Simulation summary

According to transition-state theory on r²SCAN+rVV10, the reaction B2H6 → H* + B2H5* (dissociative adsorption) on pristine Al(111) surface (1.10 nm² supercell) (remark: this method missed its lab check on barriers) has a log10 of the reaction rate per free site in s⁻¹ from the gas at 1 Torr and 100 °C of -7.9, a log10 of the reaction rate per free site in s⁻¹ from the gas at 1 Torr and 200 °C of -5.7, a log10 of the reaction rate per free site in s⁻¹ from the gas at 1 Torr and 300 °C of -4.2, a log10 of the reaction rate per free site in s⁻¹ from the gas at 1 Torr and 400 °C of -3.1, a log10 k (s⁻¹) for barrier crossing from the adsorbed state, 100 °C of -0.8 and a log10 k (s⁻¹) for barrier crossing from the adsorbed state, 200 °C of 1.9.